First-principles data

## La2Sc8AlInN12 in C2/m
r2SCAN meta-GGA results
remark: doubtful: the cell and its end members may not have kept one structure
mixing enthalpy with respect to C2/m LaSc₄InN₆ and C2/m LaSc₄AlN₆: 2.470 meV per atom

## zinc-blende SiGe in F-43m
GFN1-xTB (tight binding) results
atomic volume: 23.1 Å³ per atom

## NaAlSi in Cmme, no. 67, with -1% equibiaxial strain applied parallel to (110)
revTPSS results
DOS within ~0.4 eV of EF: 0.143 states/eV per atom

## alpha-gallium sesquioxide in R3̄c, no. 167, gadolinium-for-gallium substitution (Gd(Ga)), 1 out of 16
MACE-MPA-0 (machine-learned potential) results
substitution energy: -2.77 eV

## ordered PbTe₀.₅S₀.₅ in P4/mmm, no. 123
DFT (PBE) results
highest Γ-point phonon frequency of the simulation cell: 96.85 cm^-1

## RhCoNiAl₃ in Immm, no. 71
r2SCAN meta-GGA results
DOS within ~0.4 eV of EF: 0.329 states/eV per atom
degree of spin polarisation around EF: 16.59 %
largest on-site spin moment: 1.089 μB

## W3Ta3B2P2 in Amm2
PET-OMAD-S (machine-learned potential) results
Hill shear modulus: 110.9 GPa
isotropic Young's modulus in the Voigt–Reuss–Hill (VRH) scheme: 291.5 GPa
highest Γ-point phonon frequency of the simulation cell: 570.5 cm^-1

## ordered Hf₀.₇₅Ti₀.₂₅ in Imm2, no. 44
PET-OMat-S (machine-learned potential) results
mixing energy relative to Hf and Ti in the P63/mmc structure: 30.16 meV per atom